We ran r2SCAN+rVV10 on a ferroelectric o-phase (Pca21) ZrO2 (001) layer between two grounded Ti-terminated TiN (111) contacts (8 cation planes thick, rock-salt TiN strained to fit the film, abrupt single-domain model, polarization counted from cubic fluorite, with 1/2 F added for each outermost cation at its top interface, polarized away from the top interface, at the interface that the polarization points away from) (remark: not checked against measurements) and found that its areal density of contacts from the film's Zr to the electrode's Ti is 22.5 per nm², its shortest length of contacts from the film's Zr to the electrode's Ti is 3.03 Å and its mean length of contacts from the film's Zr to the electrode's Ti is 3.39 Å.